{"compound": "substrate-free Hf0.5Zr0.5O2 film 4 cation layers thick, cut parallel to the (100) plane of the antipolar Pbca crystal", "system": "indices in the a, b, c = 10.0, 5.2, 5.1 Å setting, Hf/Zr alternating plane by plane, adsorbate-free", "method": "r2SCAN+rVV10", "remark": "not checked against measurements", "mean bond length in cation layer 1 (counted from the surface, mean of both faces) [Å]": 2.080, "mean bond length in cation layer 2 (counted from the surface, mean of both faces) [Å]": 2.139}
{"compound": "m-ZrO2 (010) slab in vacuum (P21/c, 6 cation layers)", "system": "2 O replaced by 2 F apiece on each surface per 27 Å² cell", "method": "r2SCAN+rVV10", "remark": "not checked against measurements", "mean bond length in cation layer 1 (counted from the surface, mean of both faces) [Å]": 2.093, "mean bond length in cation layer 2 (counted from the surface, mean of both faces) [Å]": 2.143, "mean bond length in cation layer 3 (counted from the surface, mean of both faces) [Å]": 2.142}
{"compound": "a free-standing (001) film of 3 cation layers cut from polar orthorhombic (Pca21) HfO2", "system": "polar axis c, bare", "method": "r2SCAN+rVV10", "remark": "not checked against measurements; it may have no barrier to the lower form; only metastable", "mean bond length in cation layer 1 (counted from the polarization's positive face) [Å]": 2.020, "mean bond length in cation layer 2 (counted from the polarization's positive face) [Å]": 2.096, "mean bond length in cation layer 3 (counted from the polarization's positive face) [Å]": 2.071}
{"compound": "a free-standing (001) film of 6 cation layers cut from brookite (Pbca) TiO2", "system": "indexed on a 9.2 × 5.4 × 5.1 Å cell, at -2% biaxial strain, bare", "method": "r2SCAN+rVV10", "remark": "not checked against measurements", "mean bond length in cation layer 1 (counted from the surface, mean of both faces) [Å]": 1.872, "mean bond length in cation layer 2 (counted from the surface, mean of both faces) [Å]": 1.935, "mean bond length in cation layer 3 (counted from the surface, mean of both faces) [Å]": 1.935}